Simulation summary

Crystal, Case, Method, Remark, Arrhenius parameter Ea of molecular desorption at 250 °C [eV], "log10 A (s⁻¹), molecular desorption, 250 °C", log10(k_des/s⁻¹) for molecular desorption at 150 °C, log10(k_des/s⁻¹) for molecular desorption at 250 °C, log10(k_des/s⁻¹) for molecular desorption at 350 °C
"Mo (110), bare", "GaCl3 adsorbed on a full inhibitor layer of aniline (bound by aniline → C6H6N* + ½ H2; 2.6 per nm²), less one molecule per cell,, 1.54 nm² cell", transition-state theory on r²SCAN+rVV10, not checked against measurements; with estimated vibrations, 1.67, 17.2, -2.7, 1.1, 3.7